First-principles data

amorphous-phase InGaZnO4, In atom (neighbours O at 2.06, 2.10, 2.10, 2.28 and 2.36 Å; nearest metal Ga at 2.96 Å; 2.15 Å from the defect) at an O vacancy (charge +1; the missing O was bonded to 2 In and 1 Ga; nearest metals Ga at 1.9 Å, In at 2.1 Å, In at 3.0 Å, Ga at 3.7 Å and Ga at 3.7 Å) by HSE06 on r2SCAN geometries (remark: not checked against measurements; a learned potential made the glass; it may ionize in a larger cell; this method's Ga and In couplings were 30 to 70% too small in two measured radicals; the isotropic part lacks core polarization; this form is never the stable one in HSE06) -> ¹¹⁵In isotropic hyperfine coupling constant 697 MHz, ¹¹⁵In hyperfine interaction along the principal axis of weakest coupling 661 MHz, second-strongest principal hyperfine coupling to the indium-115 nucleus 665 MHz, largest-magnitude eigenvalue of the In-115 hyperfine matrix 764 MHz